* wurtzite GaN, interstitial N complexed with interstitial N, charge +1, spin 1/2, about C1 symmetry, nucleus: Ga with 4 N at 1.93 to 1.94 Å, 2.72 Å from the atom with the most spin: r2SCAN on HSE06 geometries (remark: the isotropic part lacks core polarization; in a test radical the isotropic part was over 25% off the all-electron value) isotropic ⁶⁹Ga hyperfine coupling a 62.5 MHz, axial ⁶⁹Ga hyperfine coupling b (A∥ = a + 2b) 3.97 MHz